[DFT-r2SCAN] ZrNb2O5 (P21/c): magnetic moment = 0.0 μB/atom
[DFT-r2SCAN] MgCs₂Ge₄ (F4̄3m, #216): bulk modulus = 29 GPa
[DFT-r2SCAN] SiAs₄O₁₂ (Cmmm, #65): formation energy = -1.4 eV/atom
[DFT-r2SCAN] LiBe₄H₂₁B₄ (P4̄, #81): density = 0.56 g/cm³, energy above competing phases = 12 meV/atom, cohesive energy = 3.18 eV/atom
[DFT-r2SCAN] CuLu₃O₅ (R3̄, #148): formation energy = -3.2 eV/atom
[DFT-r2SCAN] TaGa2Ge2 (P4mm): magnetic moment = 0.0 μB/atom
[DFT-r2SCAN] Mg₃B₂N₄ (P2₁/c, #14): density = 2.73 g/cm³, energy above competing phases = 27 meV/atom, cohesive energy = 5.17 eV/atom
[r²SCAN+U] FeMnF₆ (P2/c, #13): volume = 13 Å³/atom
[r²SCAN+rVV10] ordered GeSe₀.₈S₀.₂ (Cc, #9): volume = 23 Å³/atom
[DFT-r2SCAN] Sn₃Ta₂Hf (P6/mmm, #191): density = 10.36 g/cm³, energy above competing phases = 128 meV/atom, cohesive energy = 5.38 eV/atom, states at Fermi level = 0.63 per eV per atom
[DFT-r2SCAN] MoSc₃N₄ (P2/c, #13) (remark: not an altermagnet): spin polarisation of a current along its best direction = 0.00 %, largest altermagnetic splitting = 0.00 eV, mean altermagnetic splitting = 0.000 eV
[r²SCAN+rVV10] TiNiYS₅ (R3, #146): volume = 20 Å³/atom
[DFT-HSE06] zircon-type tantalum orthoborate: formation energy = -2.8 eV/atom
[DFT-PBEsol] Ga₄PdCr₆ (P4/mmm, #123): formation energy = -0.2 eV/atom
[DFT-r2SCAN] Li2LaFe4As4 (I4/mmm): magnetic moment = 0.0 μB/atom
[DFT-r2SCAN] Nb3Fe3C (Fd-3m): magnetic moment = 0.9 μB/atom
[DFT-r2SCAN] Mg2Pd6Pt (P42/mnm), (201) surface: work function = 4.6 eV
[r²SCAN+rVV10] ZrSiSe₄ (I4₁/acd, #142): formation energy = -0.8 eV/atom
[r²SCAN+U] CuZnO2 (Pna21) (remark: not an altermagnet): spin polarisation of a current along its best direction = 0.00 %, largest altermagnetic splitting = 0.00 eV, mean altermagnetic splitting = 0.000 eV
[r²SCAN+U] CrNi₂CuO₆ (I4₁/amd, #141): volume = 10 Å³/atom
[DFT-r2SCAN] WIn₂N₂ (P3̄m1, #164): density = 9.24 g/cm³, energy above competing phases = 176 meV/atom, cohesive energy = 4.59 eV/atom, states at Fermi level = 0.54 per eV per atom
[DFT-r2SCAN] InW3O9 (P-3m1): volume = 13 Å³/atom
[DFT-r2SCAN] B3 aluminium arsenide: formation energy = -0.6 eV/atom [experiment: formation enthalpy = -28 kcal/mol]
[DFT-HSE06] Rh₄Ga₂FeMnO₁₂ (P6̄m2, #187): calculated band gap = 1.2 eV